DFT results

At the r2SCAN+rVV10 with HSE06 band edges level, RbErO₂(101̄4) on a Nb₂O₅(111) substrate (remark: 4f levels left out) shows a valence offset (film less substrate) of 2.16 eV and a conduction offset (film less substrate) of 3.14 eV.
At the r2SCAN+rVV10 level, ZrH₂(101) grown on Ba₃P₄(010) shows a shortest distance across of 2.25 Å and an interface dipole of 1.34 eV.
At the r2SCAN+rVV10 level, GeSe monolayer supported on Ru(0001) (remark: the sheet didn't stay whole) shows a unrelaxed work of separation of 2.57 J/m², a spacing of 2.26 Å, a work function of the contact of 5.16 eV and a change of vacuum level on adding the sheet of -0.711 eV.
At the r2SCAN with HSE06 band edges level, Mg on InAs(110) (remark: this method failed a lab check: a barrier's change between two contacts on one III–V crystal; this method failed a lab check: a barrier's change between two nitrides or other such compounds on Si or Ge) shows an electron barrier of -0.726 eV and a hole barrier of 0.975 eV.
At the r2SCAN+rVV10 with HSE06 band edges level, Pm-3m YZn(110) on Pm-3m Ca3SnO(110) (remark: this method failed a lab check: a barrier's change between two metals on one substrate) shows an electron barrier of 0.581 eV and a hole barrier of -0.341 eV.
According to r2SCAN+rVV10, BaZrO₃(100) grown on Si(100) has a shortest distance across of 1.70 Å and an interface dipole of -1.87 eV.
At the r2SCAN+rVV10 with HSE06 band edges level, a vertical SnS₂/ZrNCl heterostructure of monolayers shows an electron barrier from the lower sheet into the upper of -0.419 eV.
At the r2SCAN+rVV10 level, Fm-3m Au(111) on P-43m Cu3NbS4(110) shows a shortest distance across of 2.52 Å.
According to DFT (r2SCAN), ErSb on In₂AsP(001) has an interface energy of -0.730 J/m².
At the r2SCAN+rVV10 level, Zr(101̄0) grown on RbLuS₂(0001) shows a shortest distance across of 3.89 Å and an interface dipole of 2.22 eV.
According to r2SCAN+rVV10 with HSE06 band edges, LiC(011) on a BaSnO₃(100) substrate, coincidence cell 2 has a valence offset (film less substrate) of 0.105 eV and a conduction offset (film less substrate) of 2.16 eV.
At the DFT (r2SCAN) level, YFe₂Si₂ (I4/mmm, no. 139) shows a bulk modulus of 129 GPa.
According to hybrid DFT (HSE06), GaSiO3 (I41/a) (carriers: electrons) has an electron mass in HSE06, in the lightest direction of 1.73 mₑ, an electron mass in HSE06, in the heaviest direction of 3.65 mₑ, an assured density-of-states mass of the electrons in HSE06 of 1.93 mₑ, a complexity factor of the electrons in HSE06 of 0.9, an assured complexity factor of the electrons in HSE06 of 0.9 and a least vertical distance from the electrons' band to the next, near its edge, in HSE06 of 0.11 eV.
According to r2SCAN+rVV10 with HSE06 band edges, F-43m InSb(110) on Fd-3m ZnAl2O4(110) has a valence offset (film less substrate) of 3.65 eV and a conduction offset (film less substrate) of -2.17 eV.
At the r2SCAN+rVV10 level, Pd₂B(101) grown on Mg(0001), coincidence cell 4 shows a work of separation of 2.74 J/m², a shortest distance across of 2.49 Å and a contact potential of 1.18 eV.
According to r2SCAN+rVV10 with HSE06 band edges, a vertical WSe₂/ZrNCl heterostructure of monolayers (remark: this method failed a lab check: barrier for holes) has a hole barrier from the lower sheet into the upper of -2.18 eV.
At the HSE06 with r2SCAN's spin-orbit shift level, MoS2 on HfSe3 shows a calculated lower sheet's gap of 1.05 eV and a calculated upper sheet's gap of 2.07 eV.
At the r2SCAN+rVV10 level, PbSe(100) grown on CuScS₂(112̄0) shows a work of separation of 0.841 J/m², a shortest distance across of 2.45 Å and an interface dipole of -0.849 eV.
According to r2SCAN+rVV10, PbS(100) grown on Cu₂CdSiTe₄(001) has a work of separation of 0.546 J/m², a shortest distance across of 2.26 Å and an interface dipole of -0.657 eV.
At the r2SCAN+rVV10 with HSE06 band edges level, AgAlSe₂(110) contacted by Au(100), coincidence cell 3 (remark: this method failed a lab check: a barrier's change between two metals on one substrate) shows an electron barrier of 1.04 eV and a hole barrier of 1.27 eV.
At the r2SCAN+rVV10 with HSE06 band edges level, a vertical Mg(OH)₂/SnSe₂ heterostructure of monolayers (remark: unreliable, as it has next to no gap) shows an electron barrier from the lower sheet into the upper of 3.70 eV.
At the r2SCAN+rVV10 level, GaP(100) grown on K₂HgO₂(001) shows a work of separation of 0.749 J/m², a shortest distance across of 1.98 Å and an interface dipole of 4.00 eV.
At the r2SCAN+rVV10 with HSE06 band edges level, Bi₂O₂Se(103) contacted by NbB(010) (remark: this method failed a lab check: a barrier's change between two metals on one substrate) shows an electron barrier of -0.612 eV and a hole barrier of 1.56 eV.
At the r2SCAN+rVV10 with HSE06 band edges level, monoclinic BiVO₄(010) on a polar orthorhombic ZrO₂(100) substrate shows a valence offset (film less substrate) of 0.610 eV and a conduction offset (film less substrate) of -1.75 eV.